First-principles data

| crystal | symmetry | theory | net magnetic moment μ [μ_B/atom] |
|---|---|---|---|
| LiIrS₂ | Pnma | r²SCAN+rVV10 | 0.00 |
| Mn₄GeSe₂ | I4/mmm | DFT-r2SCAN | 0.00 |
| ZrOsSe | F-43m | r²SCAN+rVV10 | 0.00 |
| NaCo₂RuO₆ | R-3 | r²SCAN+rVV10 | 0.00 |